Formula & Case & Theory & Remark & (+1/0) charge transition level above the VBM of amorphous InGaZnO₄ [eV] \\
\hline
S-decorated O vacancy near the interface of amorphous SiO₂ on amorphous InGaZnO₄ & depth in a-SiO₂ = 5.6 Å, relative to interface 1 & DFT-r2SCAN & one site in one model; one charge is only metastable; the same calculation in HSE06 missed its lab check & 1.64 \\